First-principles data

| crystal | symmetry | system | functional | result |
|---|---|---|---|---|
| Rb4NiO4 | C2/m | (010) surface, 12.7 Å film | r2SCAN meta-GGA | electron affinity (EA) 3.2 eV |
| ordered Mg0.75Cd0.25Se | P-43m | - | DFT-LDA | calculated VBM–CBM gap 1.8 eV |
| SrLa2P | R3m | - | r2SCAN meta-GGA | E_f -0.8 eV per atom |
| ordered Zr0.5Ti0.5Mn2 | P-3m1 | (10-10) surface, film thickness 4.1 Å | LDA+SOC | D(E) averaged from about 0.2 eV below to about 0.2 eV above EF 1.763 states/eV per atom; highest spin magnetic moment among all atomic sites 3.004 Bohr magnetons; largest magnitude of the atomic orbital moment μL 0.019 Bohr magnetons |